the aqueous cleavage of the Si-Si bond of Si(OH)2-Si on an edge of a ten-atom cage cut from silicon and capped with H, as on a (100) face (a cluster model of silicon) by OH⁻, 3 further explicit waters, etchant at 1 mol/L, associative path; ωB97M-V/SMD//B3LYP-D4 (remark: this method missed its lab check; in ωB97M-V/SMD it lies below a neighboring minimum, so is no barrier from that side); free energy of the second transition state (Si–Si bond breaking) with respect to the isolated reactants at 25 °C -4.9 kJ/mol
Si–N bond cleavage in Si(NH₂)₂F-NHSiH₃ (silicon nitride cluster model) via acid hydrolysis with aqueous H₃O⁺, 4 further explicit waters, etchant at 1 mol/L, associative path; ωB97M-V/C-PCM//B3LYP-D4 (remark: this method missed its lab check; in ωB97M-V/SMD it lies below a neighboring minimum, so is no barrier from that side); relative free energy of the second transition structure (H transfer) at 25 °C, with the sum of the isolated reactants set to zero -17.8 kJ/mol
reaction of F⁻ with the Si(SiH₃)₃–Cl cluster model of halogen-etched Si that breaks the Si–Cl bond in water, 3 further explicit waters, etchant at 1 mol/L, associative path; PBE0-D3(BJ)/SMD//B3LYP-D4 (remark: this method missed its lab check; no saddle was found, so a constrained structure stands in for it); Gibbs free energy of TS2 (Si–Cl bond cleavage) relative to the separated reactants at 25 °C 36.6 kJ/mol
neutral Si–N hydrolysis of Si(OH)₃-NH₂ (Si3N4 cluster model) in water, 6 further explicit waters, in pure water, associative path; LC-ωPBE-D3(BJ)/SMD//B3LYP-D4 (remark: this method missed its lab check; in ωB97M-V/SMD it lies below a neighboring minimum, so is no barrier from that side); relative free energy of the second transition structure (H transfer) at 25 °C, with the sum of the isolated reactants set to zero 42.2 kJ/mol; relative free energy of TS3 (2 H transfers, 25 °C, isolated reactants = 0) 37.6 kJ/mol
the aqueous cleavage of the Ge-O bond of GeH2(SiH3)-OH (a cluster model of SiGe) by HCl, 3 further explicit waters, etchant at 1 mol/L, its parts already together, associative path; r2SCAN-D4/SMD//B3LYP-D4 (remark: this method missed its lab check; no saddle was found, so a constrained structure stands in for it; in ωB97M-V/SMD it lies below a neighboring minimum, so is no barrier from that side); Gibbs free energy of TS2 (Ge–O bond cleavage) relative to the separated reactants at 25 °C 2.6 kJ/mol
hydrolytic cleavage by liquid water of the Si–O bond in Si(NH₂)₃-OSiH₃ (a molecular model of SiO_xN_y), 3 further explicit waters, in pure water, associative path; PBE0-D3(BJ)/SMD//B3LYP-D4 (remark: this method missed its lab check; in ωB97M-V/SMD it lies below a neighboring minimum, so is no barrier from that side); ΔG(separated reactants → TS2) at 25 °C with 2 H transfers in TS2 57.0 kJ/mol
the aqueous oxidation of the Si-C bond of Si(OH)3-CH2SiH3 (a cluster model of SiC or SiCO) by HO2⁻, 3 further explicit waters, etchant at 1 mol/L, multistep oxidation; ωB97M-V/SMD//B3LYP-D4 (remark: this method missed its lab check; probably too high, as this functional overestimates saddles with a long O-O bond); Gibbs energy of the second transition state relative to the separated reactants (C-O forms, Si-C breaks, O-O breaks and H transfer, 25 °C) 114.7 kJ/mol
aqueous cleavage of the Si-O bond of SiF2-O in the ring SiF2O(SiH2O) (a cluster model of strained SiO2) by water, 3 further explicit waters, in pure water, associative path; PBE0-D3(BJ)/SMD//B3LYP-D4 (remark: this method missed its lab check; in ωB97M-V/SMD it lies below a neighboring minimum, so is no barrier from that side); relative free energy of the second transition structure (H transfer) at 25 °C, with the sum of the isolated reactants set to zero -41.5 kJ/mol; Gibbs energy ΔG at 25 °C of transition state 3 (silicon–oxygen bond cleavage accompanied by hydrogen transfer) referenced to infinitely separated reactants -47.9 kJ/mol
H₃O⁺-mediated hydrolysis of the Si–O bond of the SiO_xN_y model cluster Si(NHSiH₃)(OSiH₃)(OH)-OSiH₃ in water, 3 further explicit waters, etchant at 1 mol/L, associative path; ωB97M-V/C-PCM//B3LYP-D4 (remark: this method missed its lab check; in ωB97M-V/SMD it lies below a neighboring minimum, so is no barrier from that side); relative free energy of the second transition structure (H transfer) at 25 °C, with the sum of the isolated reactants set to zero 41.2 kJ/mol
H₃O⁺-assisted Si–N bond scission by HF in water at a corner SiF-NH unit of the silicon nitride cage cluster Si₄(NH)₆ with its remaining corners capped by H, 3 further explicit waters, etchant at 1 mol/L, its parts already together, associative path; PBE0-D3(BJ)/SMD//B3LYP-D4 (remark: this method missed its lab check; in ωB97M-V/SMD it lies below a neighboring minimum, so is no barrier from that side); Gibbs free energy of TS2 (Si–N bond cleavage) relative to the separated reactants at 25 °C -81.9 kJ/mol
F⁻-mediated Si–Si scission of SiH(GeH₃)(SiH₃)-SiH₃ (a cluster representing SiGe) in aqueous medium, 3 further explicit waters, etchant at 1 mol/L, associative path; ωB97M-V/C-PCM//B3LYP-D4 (remark: this method missed its lab check; no saddle was found, so a constrained structure stands in for it); free energy of the second transition state (Si–Si bond breaking) with respect to the isolated reactants at 25 °C 103.4 kJ/mol
the aqueous cleavage of the Si-Cl bond of Si(SiH3)3-Cl (a cluster model of silicon after a halogen's etch) by HF, 3 further explicit waters, etchant at 1 mol/L, associative path; ωB97M-V/SMD//B3LYP-D4 (remark: this method missed its lab check; no saddle was found, so a constrained structure stands in for it); Gibbs free energy of TS2 (Si–Cl bond cleavage) relative to the separated reactants at 25 °C 61.2 kJ/mol
breaking of the Si–O bond by aqueous H₃PO₄ in a Si(NH₂)(OH)₂-OSiH₃ cluster representing silicon oxynitride, 3 further explicit waters, etchant at 1 mol/L, associative path; LC-ωPBE-D3(BJ)/SMD//B3LYP-D4 (remark: this method missed its lab check; in ωB97M-V/SMD it lies below a neighboring minimum, so is no barrier from that side); relative free energy of the second transition structure (H transfer) at 25 °C, with the sum of the isolated reactants set to zero 15.2 kJ/mol
H₃O⁺-mediated hydrolysis of the Si–N bond of the SiO_xN_y model cluster Si(OSiH₃)(NH₂)₂-NHSiH₃ in water, 3 further explicit waters, etchant at 1 mol/L, associative path; ωB97M-V/SMD//B3LYP-D4 (remark: this method missed its lab check; in ωB97M-V/SMD it lies below a neighboring minimum, so is no barrier from that side); relative free energy of the second transition structure (H transfer) at 25 °C, with the sum of the isolated reactants set to zero -1.8 kJ/mol; relative free energy of TS3 (2 H transfers, 25 °C, isolated reactants = 0) -1.2 kJ/mol
aqueous-phase Si-N cleavage by HF + H₃PO₄ in Si(NH₂)₃-NH₂ (SiN cluster model), 3 further explicit waters, etchant at 1 mol/L, its parts already together, associative path; ωB97M-V/C-PCM//B3LYP-D4 (remark: this method missed its lab check; in ωB97M-V/SMD it lies below a neighboring minimum, so is no barrier from that side); relative free energy of the second transition structure (H transfer) at 25 °C, with the sum of the isolated reactants set to zero -69.5 kJ/mol
aqueous Si–N bond cleavage by H₃PO₄ at a SiF-NH corner site of the Si₄(NH)₆ cage model of silicon nitride (other corners H-terminated), 3 further explicit waters, etchant at 1 mol/L, associative path; ωB97M-V/SMD//B3LYP-D4 (remark: this method missed its lab check; in ωB97M-V/SMD it lies below a neighboring minimum, so is no barrier from that side); Gibbs free energy of TS2 (Si–N bond cleavage) relative to the separated reactants at 25 °C -25.8 kJ/mol
the aqueous cleavage of the Si-N bond of Si(CH3)2(NH2)-NHSiH3 (a cluster model of SiCN) by HF2⁻, 3 further explicit waters, etchant at 1 mol/L, associative path; LC-ωPBE-D3(BJ)/SMD//B3LYP-D4 (remark: this method missed its lab check; in ωB97M-V/SMD it lies below a neighboring minimum, so is no barrier from that side); ΔG(separated reactants → TS2) at 25 °C with 2 H transfers in TS2 62.1 kJ/mol; Gibbs energy ΔG at 25 °C of transition state 3 (silicon–nitrogen bond cleavage accompanied by hydrogen transfer) referenced to infinitely separated reactants 59.4 kJ/mol
aqueous Si(OSiH₃)₃-OH + H₃PO₄ + H₃O⁺ reaction (Si–O cleavage, SiO₂ cluster model), 3 further explicit waters, etchant at 1 mol/L, its parts already together, associative path; PBE0-D3(BJ)/SMD//B3LYP-D4 (remark: this method missed its lab check; in ωB97M-V/SMD it lies below a neighboring minimum, so is no barrier from that side); Gibbs free energy of TS2 (Si–O bond cleavage) relative to the separated reactants at 25 °C 51.6 kJ/mol
acidic Ga–P hydrolysis (cluster: Ga(OH)₂(H₂O)-PH₂, model for: GaP, etchant: aq. H₃O⁺), 1 further explicit water, etchant at 1 mol/L, hydrolysis; PBE0-D3(BJ)/SMD//B3LYP-D4 (remark: this method missed its lab check; in ωB97M-V/SMD it lies below a neighboring minimum, so is no barrier from that side; includes the metal's uptake of water; the metal may hold too few waters; with so few waters the separated reactants lie too high, so the etchant seems too reactive); Gibbs free energy of TS2 (Ga–P bond cleavage) relative to the separated reactants at 25 °C 0.9 kJ/mol
aqueous-phase scission of the silicon–oxygen bond in Si(OH)F₂-OSiH₃ (a molecular model for SiO₂) by H₂SO₄, 3 further explicit waters, etchant at 1 mol/L, its parts already together, associative path; ωB97M-V/SMD//B3LYP-D4 (remark: this method missed its lab check; in ωB97M-V/SMD it lies below a neighboring minimum, so is no barrier from that side); relative free energy of the second transition structure (H transfer) at 25 °C, with the sum of the isolated reactants set to zero 63.0 kJ/mol
aqueous cleavage of the Si-Ge bond of Si(OSiH3)2(GeH3)-GeH3 (a cluster model of SiGe under its native oxide) by water, 3 further explicit waters, in pure water, direct path with no adduct; r2SCAN-D4/SMD//B3LYP-D4 (remark: this method missed its lab check; in ωB97M-V/SMD it lies below a neighboring minimum, so is no barrier from that side); relative free energy of the second transition structure (H transfer) at 25 °C, with the sum of the isolated reactants set to zero 32.8 kJ/mol
aqueous cleavage of the Si-Cl bond of Si(OSiH3)3-Cl (a cluster model of SiO2 with leftover Cl) by water (helped by HF), 3 further explicit waters, etchant at 1 mol/L, associative path; r2SCAN-D4/SMD//B3LYP-D4 (remark: this method missed its lab check; in ωB97M-V/SMD it lies below a neighboring minimum, so is no barrier from that side); relative Gibbs energy of TS2 (Si-Cl cleavage and H transfer, 25 °C, separated reactants = 0) 46.0 kJ/mol
aqueous cleavage of the Si-C bond of Si(OH)3-C2H5 (a cluster model of a low-k film, as made or after a plasma) by water, 3 further explicit waters, in pure water, dissociative path; ωB97M-V/C-PCM//B3LYP-D4 (remark: this method missed its lab check; no saddle was found, so a constrained structure stands in for it); Gibbs free energy change ΔG on going from the separated reactants to the second TS (Si–O bond formation) at 25 °C 139.1 kJ/mol
SiH₃-SiH₃/HF₂⁻ etch reaction (silicon cluster model, Si-Si bond breaking, aqueous), 3 further explicit waters, etchant at 1 mol/L, associative path; ωB97M-V/C-PCM//B3LYP-D4 (remark: this method missed its lab check; no saddle was found, so a constrained structure stands in for it; in ωB97M-V/SMD it lies below a neighboring minimum, so is no barrier from that side); free energy of the second transition state (Si–Si bond breaking) with respect to the isolated reactants at 25 °C 90.0 kJ/mol